r2SCAN predicts that Sn<sub>3</sub>Pt<sub>2</sub>PdLu<sub>3</sub> (P-62m) has an incompressibility of 118 GPa.

r2SCAN gives pyrochlore Ru<sub>2</sub>Bi<sub>2</sub>O<sub>7</sub> a cell volume per atom of 13 Å³/atom.

r2SCANh gives BiLiSe<sub>2</sub> (P-3m1) a computed band gap E<sub>g</sub> of 1.8 eV.

r2SCAN+U gives TiUBa<sub>2</sub>O<sub>6</sub> (Immm) an E<sub>form</sub> of -3.4 eV atom⁻¹.

r2SCAN predicts that BiNi<sub>2</sub>Lu (Fm-3m) has an E<sub>form</sub> of -0.2 eV atom⁻¹.

r2SCAN predicts that Hf2Pd2Sn (P4/mbm) has a mass per unit volume of 12.07 g/cc, an energy above the lowest-energy combination of other phases of 66 meV/atom, an energy of cohesion of 5.51 eV atom⁻¹ and an electronic density of states at the Fermi level N(E<sub>F</sub>) of 0.41 per eV per atom.

r2SCAN predicts that CrMnCsSe<sub>2</sub> (P4<sub>2</sub>/mmc) has a cell volume per atom of 27 Å³/atom.

r2SCAN+U predicts that Co5O8 (Imm2) has a computed band gap E<sub>g</sub> of 1.2 eV.

PBE gives Al<sub>6</sub>TaTi (P4/mmm) a mass per unit volume of 5.09 g/cc, an energy above the lowest-energy combination of other phases of -4 meV/atom, an energy of cohesion of 4.61 eV atom⁻¹ and an electronic density of states at the Fermi level N(E<sub>F</sub>) of 0.27 per eV per atom.

r2SCAN predicts that FeRb<sub>3</sub>O<sub>5</sub> (I4/mcm) has a cell volume per atom of 19 Å³/atom.

DD-r2SCANH with spin-orbit coupling predicts that chalcopyrite AlCuS<sub>2</sub> has a computed band gap E<sub>g</sub> of 3.5 eV. Measurements on it find a band gap of 3.6 eV (direct).

r2SCAN gives NaCl-type RaO a mass per unit volume of 8.54 g/cc and an energy of cohesion of 4.68 eV atom⁻¹.

r2SCAN predicts that VNaN<sub>2</sub> (P4/nmm) has a magnetic moment per atom of 0.0 μB per atom.

r2SCAN predicts that NiCu<sub>2</sub>O<sub>3</sub> (Cccm) has a mass per unit volume of 6.24 g/cc, an energy above the lowest-energy combination of other phases of 21 meV/atom and an energy of cohesion of 4.37 eV atom⁻¹.

r2SCAN predicts that AlKF<sub>4</sub> (P4/mmm) has an E<sub>form</sub> of -3.6 eV atom⁻¹.

r2SCAN+U gives Co2TcO4 (Imm2) a cell volume per atom of 11 Å³/atom.

r2SCAN predicts that Ba2Ru2O7 (C2) has a cell volume per atom of 15 Å³/atom.

r2SCAN+rVV10 predicts that PtO<sub>2</sub> (P2<sub>1</sub>/c) has an E<sub>form</sub> of -0.6 eV atom⁻¹. Experiment gives PtO2 (phase not stated) a formation enthalpy of -134 kJ/mol (298 K).

r2SCAN gives Rh<sub>2</sub>Fe<sub>6</sub>N (Cmmm) an E<sub>form</sub> of 0.0 eV atom⁻¹.

r2SCAN+rVV10 predicts that CrGaSe<sub>2</sub> (R-3m) has an E<sub>form</sub> of -0.6 eV atom⁻¹.

PET-MAD, on a structure that it relaxed and DFT didn't predicts that the (0001) surface of Mo2P3 (P-6m2) has an adsorption energy of atomic hydrogen with the structure optimized and evaluated by a machine-learning potential of -0.73 eV.

DD-r2SCANH with spin-orbit coupling gives AlAgTe<sub>2</sub> (I-42d) a computed band gap E<sub>g</sub> of 2.3 eV. Measurements on it find a band gap of 2.27 eV (chalcopyrite, direct).

r2SCAN+D4 gives O<sub>4</sub>N<sub>3</sub>H<sub>9</sub>S<sub>2</sub> (P1) a mass per unit volume of 1.81 g/cc and an energy above the lowest-energy combination of other phases of 149 meV/atom.

r2SCAN gives Mo<sub>2</sub>Y<sub>5</sub>O<sub>12</sub> (C2/m) a mass per unit volume of 5.56 g/cc, an energy above the lowest-energy combination of other phases of 35 meV/atom and an energy of cohesion of 6.79 eV atom⁻¹.